DFT results

DFT-PBEsol gives orthorhombic Ca2SnO4 [Pnma] an electron effective mass of 0.41 m_e.

WC gives monoclinic B2SbAs [Cm] (under uniaxial strain of +1% in the [100] direction) an electron effective mass of 0.29 m_e.

SCAN+rVV10 gives monoclinic In3Ga2PAs4 [Cm] an electron effective mass of 0.02 m_e.

DFT-PBEsol predicts that orthorhombic GeSc2S4 [Cmme] (remark: doubtful: it relaxed to a cell whose proportions differ from the given one's by over 8%) has an electron effective mass of 0.51 m_e.